First-principles data

Within r2SCAN, a H–Mg defect pair (Hᵢ–Mg(Hf)) in HfO₂ (hafnium dioxide) (Pca2₁) (ground-state configuration in each charge state) (remark: the pair may not be bound; not checked against measurements) is found to have a P_min (q = -3, EF at VBM), lowest principal value of the elastic dipole tensor Pij (P > 0 for expansion) of 1.2 eV, a middle of the three eigenvalues of the elastic dipole P, charge state q = -3, Fermi level pinned at the VBM, P > 0 for expansion of 12.2 eV and a largest principal value of the elastic dipole tensor in charge state -3 with the Fermi level at the VBM (positive for lattice expansion) of 15.4 eV.
Within r2SCAN, N on C's site next to a vacancy of C in 4H-SiC (P63mc) (in the lowest form on its migration path) (remark: a rival form or path lies close; not checked against measurements) is found to have a P_min (q = -1, EF at VBM), lowest principal value of the elastic dipole tensor Pij (P > 0 for expansion) of -25.9 eV, a middle of the three eigenvalues of the elastic dipole P, charge state q = -1, Fermi level pinned at the VBM, P > 0 for expansion of 2.2 eV and a largest principal value of the elastic dipole tensor in charge state -1 with the Fermi level at the VBM (positive for lattice expansion) of 17.1 eV.